We ran ωB97X-D3(BJ) on the reaction of HfF₄ with PH₃ to form Hf(PH₂)F₃ and HF in the gas phase and found that its reacting Hf-F bond length in reactant 1 is 1.90 angstrom, its Mayer bond order (MBO) of the reactive Hf–F bond in the first reactant is 0.98, its q_Hirshfeld(Hf) in the first reactant is 1.07 e, its r(H-P) for the reacting bond of reactant 2 is 1.42 angstrom and its second-reactant Mayer bond order for the H–P bond that undergoes reaction is 0.98.

When the transition state for the gas-phase ligand-exchange reaction HfF₄ + BCl₃ → HfClF₃ + BCl₂F (singlet path, step 1 of 2) is calculated with ωB97X-D3(BJ), the interatomic distance R(Hf-F) for the bond cleaved during the reaction is 1.97 angstrom, the Mayer bond order of the Hf–F bond broken in the reaction is 0.75, the interatomic distance R(B-Cl) for the bond cleaved during the reaction is 1.82 angstrom, the Mayer bond order of the B–Cl bond broken in the reaction is 1.05, the distance between the Hf and Cl atoms that become bonded in the reaction is 2.79 angstrom and the Mayer bond order of the Hf–Cl bond formed in the reaction is 0.28.

When the initial complex of HfH₂F₂ with AlH₃ on the gas-phase ligand-exchange pathway to HfH₃F + AlH₂F (singlet) is calculated with ωB97X-D3(BJ), the interatomic distance R(Hf-F) for the bond cleaved during the reaction is 1.91 angstrom, the Mayer bond order of the Hf–F bond broken in the reaction is 1.02, the interatomic distance R(Al-H) for the bond cleaved during the reaction is 1.70 angstrom, the Mayer bond order of the Al–H bond broken in the reaction is 0.55, the distance between the Hf and H atoms that become bonded in the reaction is 2.06 angstrom and the Mayer bond order of the Hf–H bond formed in the reaction is 0.40.

We ran ωB97X-D3(BJ) on the gas-phase ligand-exchange reaction HfF₄ + SiH₂I₂ → HfF₃I + SiH₂FI and found that its reacting Hf-F bond length in reactant 1 is 1.90 angstrom, its Mayer bond order (MBO) of the reactive Hf–F bond in the first reactant is 0.98, its q_Hirshfeld(Hf) in the first reactant is 1.07 e, its r(Si-I) for the reacting bond of reactant 2 is 2.41 angstrom, its second-reactant Mayer bond order for the Si–I bond that undergoes reaction is 1.18 and its Hirshfeld charge at the Si center of the second reactant is 0.24 e.